gaseous PtCp2, name: bis(cyclopentadienyl)platinum
functional: ωB97X-D3(BJ)
zero-point energy: 4.587 eV

gaseous LaPhCl2⁻, doublet, rearranged, anion of: dichloro(phenyl)lanthanum
functional: ωB97X-D3(BJ)
zero-point energy: 2.471 eV